Calculated properties

perturbation theory for phonon-assisted absorption (PBEsol, moved to HSE06's band edges) run on zinc-blende GeSi (F-43m) finished: phonon-assisted α(ħω = Eg + 0.2 eV, T = 300 K) = 58.1 per cm, phonon-assisted α(ħω = Eg + 0.2 eV, T = 10 K) = 22.7 per cm